Computed values

the cubic calcium indium fluoride CaInF₆(001) surface [No. 225] (thickness t = 4.3 Å) was studied in DFT (LDA) (remark: doubtful), where its work function equals 9.20 eV.